When the (11-20) surface of Pb3Sn2Se2Te3 (R3m) (6.6 Å film) is calculated with r²SCAN, the surface energy is 0.39 J/m². When the MgZnSi2O6(001) surface (C2/c) (slab thickness = 7.4 Å) is calculated with r²SCAN, the surface energy is 1.52 J/m². We ran GGA-PBEsol on the ZrSnS4(100) surface (P2_1) (slab thickness = 6.2 Å) and found that its surface energy is 0.30 J/m². We ran LDA on the (100) surface of ScPtIn2 (I4/mmm) (4.5 Å film) (remark: doubtful: it includes the strain energy of another functional's geometry) and found that its surface energy is 1.22 J/m². We ran GGA-PBEsol on the AuAg(001) surface (Imma) (slab thickness = 10.1 Å) and found that its surface energy is 1.15 J/m². When the Sr2CuGa(11-20) surface (R3m) (slab thickness = 8.7 Å) is calculated with GGA-PBEsol, the surface energy is 0.69 J/m². When the Hg2SSe(110) surface (I-42d) (slab thickness = 8.5 Å) is calculated with PET-OMAD-S (machine-learned potential), the surface energy is 0.19 J/m². We ran r²SCAN on the rhombohedral barium bismuthate(10-10) surface (slab thickness = 5.3 Å) and found that its surface energy is 0.87 J/m². We ran HSEsol on the (100) surface of Sc5Co (C2/m) (15.2 Å film) (remark: doubtful: it includes the strain energy of another functional's geometry) and found that its surface energy is 1.24 J/m². We ran mBEEF on the (10-10) surface of Sc2Au3In (P-3m1) (12.3 Å film) (remark: doubtful: it includes the strain energy of another functional's geometry) and found that its surface energy is 1.14 J/m². We ran SCAN+rVV10 on the (001) surface of TaVSi (Pnma) (3.9 Å film) (remark: doubtful: it includes the strain energy of another functional's geometry) and found that its surface energy is 3.14 J/m². We ran GGA-PBEsol on the CoPd3Ni3(11-20) surface (R3m) (slab thickness = 3.9 Å) and found that its surface energy is 2.18 J/m². We ran r²SCAN+SOC on the Zr5TiC6(100) surface (C2/m) (slab thickness = 6.9 Å) (remark: doubtful: it includes the strain energy of another functional's geometry) and found that its surface energy is 1.64 J/m². We ran PET-OMAD-S (machine-learned potential) on the NbPd3Zn2(110) surface (P4/mmm) (slab thickness = 8.0 Å) and found that its surface energy is 1.78 J/m². When the W2Cr(001) surface (Cmcm) (slab thickness = 4.3 Å) is calculated with MACE-MPA-0 (machine-learned potential), the surface energy is 2.84 J/m². When the (100) surface of PdZn3 (I4/mmm) (9.2 Å film) is calculated with r²SCAN-L (remark: doubtful: it includes the strain energy of another functional's geometry), the surface energy is 1.25 J/m².